DFT results

We ran r2SCAN on an O atom (bonded to 2 In and 1 Ga; 2.98 Å from the defect) at an O vacancy holding one H (charge +1; as H on metal; the missing O was bonded to 2 In and 1 Ga; nearest metals Ga at 1.8 Å, In at 2.2 Å, In at 3.0 Å, Ga at 3.7 Å and Ga at 3.7 Å) in amorphous InGaZnO₄ (a-InGaZnO₄) (remark: such values missed their lab check; a learned potential made the glass) and found that its ¹⁷O quadrupole coupling constant (C_Q) is 5.24 MHz and its asymmetry parameter η of the electric field gradient tensor is 0.39.